First-principles data

amorphous In-Ga-Zn-O (In:Ga:Zn = 2:3:1), Ga atom (bonded to 4 O at 1.86 to 1.90 Å), defect-free, quenched sample 3
functional: r2SCAN with semicore states
remark: such values missed their lab check; a learned potential made the glass
⁷¹Ga quadrupole coupling C_Q (eQV_zz/h): -12.8 MHz

amorphous In-Ga-Zn-O (In:Ga:Zn = 1:4:1), Ga atom (bonded to 4 O; 3.96 Å from the defect) at interstitial H (charge -1; as a hydroxyl; nearest metals Ga at 2.5 Å, Ga at 2.6 Å, In at 2.8 Å, Ga at 2.8 Å and Ga at 3.6 Å)
functional: HSE06 on r2SCAN geometries
remark: such values missed their lab check; a learned potential made the glass; metals trap two of the electrons, and in HSE06 such forms are almost never as stable as charge +1
⁷¹Ga quadrupole coupling C_Q (eQV_zz/h): -17.2 MHz

Ga₂O₃ in the amorphous phase, Ga atom (bonded to 6 O at 1.95 to 2.07 Å), defect-free, quenched sample 7
functional: r2SCAN with semicore states
remark: such values missed their lab check; a learned potential made the glass
⁷¹Ga quadrupole coupling C_Q (eQV_zz/h): -7.2 MHz

amorphous oxide of Ga and Zn in the atomic ratio 2:1, Ga atom (bonded to 4 O; to 5 O without the defect; 2.50 Å from the defect) at an O vacancy with one H 2.3 Å away (charge -1; as H on metal; the missing O was bonded to 2 Ga and 1 Zn; the metals nearest to the vacant site are Zn at 1.2 Å, Ga at 1.7 Å, Ga at 2.5 Å, Ga at 3.0 Å and Ga at 3.1 Å)
functional: HSE06 on r2SCAN geometries
remark: such values missed their lab check; a learned potential made the glass; metals trap two of the electrons
⁷¹Ga quadrupole coupling C_Q (eQV_zz/h): 9.2 MHz

amorphous oxide of In and Ga in the atomic ratio 1:2, Ga atom (bonded to 4 O; 3.09 Å from the defect) at an O vacancy (charge +2; the missing O was bonded to 1 In and 2 Ga; nearest metals Ga at 2.0 Å, Ga at 2.3 Å, In at 2.5 Å, Ga at 2.9 Å and Ga at 3.1 Å)
functional: HSE06 on r2SCAN geometries
remark: such values missed their lab check; a learned potential made the glass
⁷¹Ga quadrupole coupling C_Q (eQV_zz/h): -16.3 MHz

amorphous In-Ga-Zn-O (In:Ga:Zn = 1:1:2), Ga atom (bonded to 4 O; 3.83 Å from the defect) at an O vacancy (charge +2; the missing O was bonded to 1 Ga and 3 Zn; nearest metals Zn at 2.2 Å, Zn at 2.3 Å, Zn at 2.3 Å, Ga at 2.7 Å and Zn at 3.2 Å)
functional: DFT (r2SCAN)
remark: such values missed their lab check; a learned potential made the glass; the sign means little, as η is near 1
⁷¹Ga quadrupole coupling C_Q (eQV_zz/h): -18.4 MHz
quadrupolar asymmetry parameter ηQ: 0.93

amorphous In-Ga-Zn oxide (In:Ga:Zn = 3:2:1), Ga atom (bonded to 4 O; 1.73 Å from the defect) at an O vacancy (charge +2; the missing O was bonded to 1 In and 2 Ga; nearest metals Ga at 1.7 Å, In at 2.3 Å, Ga at 2.9 Å, Ga at 3.0 Å and In at 3.5 Å)
functional: DFT (r2SCAN)
remark: such values missed their lab check; a learned potential made the glass
⁷¹Ga quadrupole coupling C_Q (eQV_zz/h): -8.9 MHz
quadrupolar asymmetry parameter ηQ: 0.83

amorphous oxide of Ga and Zn in the atomic ratio 1:1, Ga atom (bonded to 4 O at 1.81 to 1.95 Å) (the higher in coupling of 2 such), defect-free, quenched sample 5
functional: LAK on r2SCAN geometries
remark: such values missed their lab check; a learned potential made the glass
⁷¹Ga quadrupole coupling C_Q (eQV_zz/h): 25.9 MHz

amorphous oxide of In and Ga in the atomic ratio 1:5, Ga atom (bonded to 5 O; to 4 O without the defect; 3.74 Å from the defect) at an O vacancy holding one H (charge -1; as H on metal; the missing O was bonded to 1 In and 2 Ga; nearest metals Ga at 1.7 Å, In at 1.8 Å, Ga at 2.2 Å, Ga at 3.2 Å and Ga at 3.3 Å)
functional: DFT (r2SCAN)
remark: such values missed their lab check; a learned potential made the glass; metals trap two of the electrons, and in HSE06 such forms are almost never as stable as charge +1
⁷¹Ga quadrupole coupling C_Q (eQV_zz/h): -12.2 MHz
quadrupolar asymmetry parameter ηQ: 0.43

amorphous oxide of In and Ga in the atomic ratio 2:1, Ga atom (bonded to 4 O; 3.93 Å from the defect) at an O vacancy holding two H (charge +2; as one H on metal and a hydroxyl; the missing O was bonded to 1 In and 2 Ga; nearest metals Ga at 1.8 Å, Ga at 2.0 Å, In at 2.6 Å, In at 3.3 Å and In at 3.3 Å)
functional: HSE06 on r2SCAN geometries
remark: such values missed their lab check; a learned potential made the glass; includes a lasting rearrangement of the glass
⁷¹Ga quadrupole coupling C_Q (eQV_zz/h): 28.5 MHz

amorphous oxide of Ga and Zn in the atomic ratio 5:1, Ga atom (bonded to 4 O; 3.07 Å from the defect) at interstitial H (charge +1; as a hydroxyl; nearest metals Ga at 2.3 Å, Ga at 2.4 Å, Ga at 2.7 Å, Ga at 2.9 Å and Ga at 3.1 Å)
functional: LAK on r2SCAN geometries
remark: such values missed their lab check; a learned potential made the glass
⁷¹Ga quadrupole coupling C_Q (eQV_zz/h): 25.5 MHz

amorphous In-Ga-Zn-O (In:Ga:Zn = 10:1:1), Ga atom (bonded to 4 O; 3.60 Å from the defect) at interstitial H (charge -1; as H on metal; nearest metals In at 1.9 Å, In at 2.0 Å, Zn at 2.5 Å, In at 3.0 Å and In at 3.6 Å)
functional: LAK on r2SCAN geometries
remark: such values missed their lab check; a learned potential made the glass; usually not the lowest form at this charge
⁷¹Ga quadrupole coupling C_Q (eQV_zz/h): -18.8 MHz

amorphous InGaZnO₄ with a low mass density of 4.75 g cm⁻³, Ga atom (neighbours O at 1.82, 1.87, 2.04 and 2.12 Å; H at 1.69 Å; nearest metal Zn at 2.72 Å; 1.67 Å from the defect) at an O vacancy holding one H (charge +1; as H on metal; the missing O was bonded to 2 In and 1 Ga; nearest metals Ga at 1.7 Å, In at 2.2 Å, In at 2.3 Å, Ga at 3.0 Å and Zn at 3.1 Å)
functional: HSE06 on r2SCAN geometries
remark: such values missed their lab check; a learned potential made the glass
⁷¹Ga quadrupole coupling C_Q (eQV_zz/h): 16.8 MHz
quadrupolar asymmetry parameter ηQ: 0.48

amorphous In-Ga-Zn oxide (In:Ga:Zn = 1:3:6), Ga atom (bonded to 4 O; 3.25 Å from the defect) at an O vacancy (charge +2; the missing O was bonded to 2 Ga and 2 Zn; nearest metals Zn at 2.1 Å, Ga at 2.5 Å, Zn at 2.5 Å, Ga at 3.3 Å and Ga at 3.3 Å)
functional: HSE06 on r2SCAN geometries
remark: such values missed their lab check; a learned potential made the glass; includes a lasting rearrangement of the glass
⁷¹Ga quadrupole coupling C_Q (eQV_zz/h): -16.4 MHz